Calculated properties

* Zn4In2Ga5 in C2/m: r2SCAN average Zn Bader charge -0.06 e, average In Bader charge 0.22 e, average Ga Bader charge -0.04 e
* CuIBr5 in P-1, triclinic: r2SCAN+rVV10 average Cu Bader charge 0.81 e, average I Bader charge 0.81 e, average Br Bader charge -0.32 e